Simulation summary

Calculations on SnGeTe2 [Cmcm] with optB88-vdW (remark: doubtful: it includes the strain energy of another functional's geometry) yield a ΔE_mix vs. I4/mmm GeTe and I4/mmm SnTe of 7.145 meV per atom.